Calculated properties

Crystal  Case  Theory  Remark  Charge state stable throughout the bandgap of single-layer WS2 [e]
an O dangling bond (backed by two Hf) with F in place of the O near the interface of amorphous HfO2 on monolayer WS2  1.2 Å into the amorphous HfO2 from interface 1  HSE06+D3(BJ)  one site in one model; shallow levels aren't counted  0.00